Computed values

Formula; Space group; System; Theory; Calculated band gap [eV]
alpha-VIr(100) surface; -; d_slab = 8.6 Å; HSE12s; 0.00
LaBrI2; Cmcm, #63; -; HSE06+D3; 3.34